With WC, we obtain for Y₆P₂As₃Sb (space group C2/m) a D(E) averaged from about 0.4 eV below to about 0.4 eV above EF of 0.133 states/eV per atom. With DFT-HSE06, we obtain for the Ga_Cu defect in B2 PdCu (space group Pm-3m) (12.5% Ga substitution) a D(E) averaged from about 0.4 eV below to about 0.4 eV above EF of 0.188 states/eV per atom. With DFT-PBEsol, we obtain for the neutral V_Mg defect (4-fold site) in Mg₅Ga₄Al₄ (space group P-1) (26-atom supercell) a D(E) averaged from about 0.4 eV below to about 0.4 eV above EF of 0.437 states/eV per atom. With optB88-vdW, we obtain for the Ni_Au defect in TiAu₄Zn₃ (space group P4/mmm) (1/16 substitution) a D(E) averaged from about 0.4 eV below to about 0.4 eV above EF of 0.508 states/eV per atom. With r2SCAN+rVV10, we obtain for TaMoSe₂Te₂ (space group P3m1) a D(E) averaged from about 0.4 eV below to about 0.4 eV above EF of 0.321 states/eV per atom and a near-EF spin polarization of -17.62 %. Calculations on the Si_Al defect (next to 6 Al, 4 Cu and 4 Rh) in RhCu₂Al₃ (space group P4/mmm) (1/12 substitution) with r2SCAN-L yield a D(E) averaged from about 0.4 eV below to about 0.4 eV above EF of 0.337 states/eV per atom. Calculations on Cu substituting for Mo in D019 MoCo3 (space group P63/mmc) (25% Cu) with DFT (LDA) yield a D(E) averaged from about 0.4 eV below to about 0.4 eV above EF of 1.235 states/eV per atom, a near-EF spin polarization of -20.39 %, a total magnetization of the cell of 7.49 μ_B and a highest spin magnetic moment among all atomic sites of 0.994 μ_B. With optPBE-vdW, we obtain for Zr5Ge3 (space group Fmmm) a D(E) averaged from about 0.4 eV below to about 0.4 eV above EF of 0.937 states/eV per atom. With r2SCAN+SOC, we obtain for a neutral Cu vacancy (site 4 of 5) in SrMgCu10 (space group Pmmm) (24-atom cell) a D(E) averaged from about 0.4 eV below to about 0.4 eV above EF of 0.332 states/eV per atom. With DFT-HSE06, we obtain for Ti₅Al₂N₃ (space group R-3m) a D(E) averaged from about 0.4 eV below to about 0.4 eV above EF of 0.359 states/eV per atom. Calculations on NbWMoSe₆ (space group Cm) with mBEEF yield a D(E) averaged from about 0.4 eV below to about 0.4 eV above EF of 0.354 states/eV per atom. Calculations on the Sc_Nb defect (next to 3 In, 12 Mn and 1 Nb) in Nb₃Mn₇FeIn (space group P3m1) (1/9 substitution) with vdW-DF-C09 yield a D(E) averaged from about 0.4 eV below to about 0.4 eV above EF of 1.230 states/eV per atom.